With r2SCAN meta-GGA, we obtain for O interstitial defect in the vicinity of the monoclinic HfO$_2$(001)/a-SiO$_2$ interface (depth 5.2 Å in amorphous SiO$_2$ measured from interface 2, bonds to 1 O and 2 Si in the +1 charge state and to 2 Si in the -2 state) (remark: one site in one model; shallow levels aren't counted; the defect moves or rebonds away from this site) a lowest-formation-energy charge state at the VBM of monoclinic HfO$_2$ of 0.00 e and a stable charge state at E$_F$ = E$_{CBM}$ of monoclinic HfO$_2$ of -2 e.